Computed values

PET-OMAD-S (machine-learned potential) run on BaTeBr (Immm) finished: lowest optical phonon at the zone centre (negative if imaginary) = -27.77 cm⁻¹
HSE run on WSTe (P2/m) finished: density of states within about 0.2 eV of the Fermi level = 0.236 states/eV per atom
r²SCAN run on Mn2Co3Si (P-3m1) finished: net magnetic moment = 1.5 μB/atom
HSE run on UPt4Ag (F-43m) finished: calculated band gap = 0.0 eV